First-principles data

Task: estimate the EAM (force field) result for Co2Pt4Ni3 (C2/m).
Answer: G_VRH 49.72 GPa, Young's modulus (Voigt–Reuss–Hill average) 137.7 GPa, Poisson's ratio from the Hill-averaged bulk and shear moduli 0.385, polycrystalline longitudinal sound velocity 4.096 km/s, polycrystalline shear wave velocity 1.770 km/s and Debye characteristic temperature from elastic data 256.6 K

Q: What does DFT-r2SCAN give for Sb_Nb in NbCa₅N₄F₂ (#38) (1 out of 4) (remark: doubtful: the cells may differ in a second way, such as a distortion that only some of them made, so their differences needn't come from the stated change)?
A: The average DOS within approximately ±0.4 eV of the Fermi level is 0.154 states/eV per atom.

Task: estimate the DFT-HSE06 result for CaMgC3 (Pmn21).
Answer: G_VRH 29.85 GPa, Young's modulus (Voigt–Reuss–Hill average) 79.06 GPa, Poisson's ratio from the Hill-averaged bulk and shear moduli 0.325, polycrystalline longitudinal sound velocity 7.094 km/s, polycrystalline shear wave velocity 3.616 km/s and Debye characteristic temperature from elastic data 493.4 K

Q: What does DFT-PBEsol give for Nb₂TaSi₂ (#127)?
A: The polycrystalline shear wave velocity is 3.711 km/s and the Debye characteristic temperature from elastic data is 492.0 K.

Task: estimate the r²SCAN+SOC result for the (110) surface plane of Ga₄PtIr₃ (#123) (slab thickness = 10.3 Å).
Answer: average DOS within approximately ±0.2 eV of the Fermi level 0.337 states/eV per atom

Task: estimate the DFT-r2SCAN result for Mg4Au3Cu (R-3m).
Answer: E_f -0.48 eV per atom

Task: estimate the SCAN result for Cd substituting for B in CaB2N4H16 (C2/m) (1 in 6).
Answer: total spin magnetic moment of the cell 1 μ_B and largest local magnetic moment (spin contribution) 0.195 μ_B

Task: estimate the SevenNet-0 (machine-learned potential) result for neutral Vac_In (next to 1 Ag and 8 Au) in In₃AgAu₆ (#11) (40-atom cell, chemical potentials of the pure elements).
Answer: formation enthalpy 1.13 eV